{"formula": "tantalum monophosphide", "sg": "I4₁md", "case": "unsupported 1.14-nm-thick nanosheet with (001) faces, made, 8-atomic-layer slab, asymmetric termination, ordered N adsorption on the Ta-terminated top side at a coverage of 9 × 10¹⁴ atoms/cm²", "xc": "RPBE on rescaled r2SCAN geometries", "remark": "not checked against measurements", "adsorption energy per N atom (against ½ N2, negative if bound, without zero-point energy) [eV]": -0.82}
{"formula": "CoSi", "sg": "P213", "case": "free-standing 1.75 nm thick (100) film, 32 atomic layers, both faces Co/Si-terminated and cut 0.87 Å above the next Co/Si layer, with 5.2 N atoms/nm² adsorbed in an ordered layer on the top face", "xc": "PBEsol on rescaled r2SCAN geometries", "remark": "not checked against measurements", "adsorption energy per N atom (against ½ N2, negative if bound, without zero-point energy) [eV]": -0.01}